First-principles data

crystal	system	theory	remark	result
a-InZnO (In:Zn = 2:1)	In atom (bonded to 6 O at 2.12 to 2.26 Å), pristine, quenched model 3	HSE06 on r2SCAN geometries	such values missed their lab check, which had only other elements; a learned potential made the glass	nuclear quadrupole interaction constant C_Q(¹¹⁵In) -56 MHz
amorphous In-Ga-Zn oxide (In:Ga:Zn = 5:1:6)	In atom (bonded to 4 O; 2.57 Å from the defect) at an O vacancy (charge +2; the missing O was bonded to 2 In and 2 Zn; nearest metals Zn at 2.2 Å, In at 2.2 Å, Zn at 2.6 Å, In at 2.6 Å and Ga at 3.3 Å)	HSE06 on r2SCAN geometries	such values missed their lab check, which had only other elements; a learned potential made the glass; the sign means little, as η is near 1	nuclear quadrupole interaction constant C_Q(¹¹⁵In) 286 MHz
amorphous In-Ga oxide (In:Ga = 3:1)	In atom (bonded to 6 O at 2.15 to 2.64 Å), defect-free, quenched sample 5	DFT (r2SCAN)	such values missed their lab check, which had only other elements; a learned potential made the glass	nuclear quadrupole interaction constant C_Q(¹¹⁵In) 253 MHz; η (EFG) 0.05
amorphous In-Ga-Zn-O (In:Ga:Zn = 4:1:1)	In atom (bonded to 5 O; 3.00 Å from the defect) at an O vacancy with one H 3.7 Å away (charge -1; as H on metal; the missing O was bonded to 4 In; the metals nearest to the vacant site are Ga at 1.7 Å, In at 1.7 Å, In at 1.8 Å, In at 3.2 Å and Zn at 3.6 Å)	HSE06 on r2SCAN geometries	such values missed their lab check, which had only other elements; a learned potential made the glass; it may ionize in a larger cell; metals trap two of the electrons, and in HSE06 such forms are almost never as stable as charge +1; the sign means little, as η is near 1	nuclear quadrupole interaction constant C_Q(¹¹⁵In) -406 MHz